At the r2SCAN meta-GGA level, monoclinic BiCaF7 (P21/m, #11) shows a mass loss as F2 in the first decomposition step of 9.9 %.

According to r²SCAN+rVV10, triclinic PdBeF6 (P-1, #2) (species: F2, start: crystal) has a mass loss as F2 in the first decomposition step of 8.3 %.

At the r2SCAN meta-GGA level, orthorhombic Cu3K2F11 (Immm, #71) shows a mass loss as F2 in the first decomposition step of 3.2 %.

At the r2SCAN meta-GGA level, orthorhombic TiCuF7 (Imma, #74) shows a mass loss as F2 in the first decomposition step of 7.8 %.